First-principles data

formula, symmetry, system, method, remark, "r_min(Nb–N), charge state q = -2 [angstrom]", "Nb off-site displacement, q = -2 [angstrom]", "r_min(Nb–N), charge state q = -4 [angstrom]", "Nb off-site displacement, q = -4 [angstrom]"
β-Si3N4, P63/m, Nb on Si's site, r²SCAN, this charge state isn't settled, 2.02, 0.43, 1.81, 0.79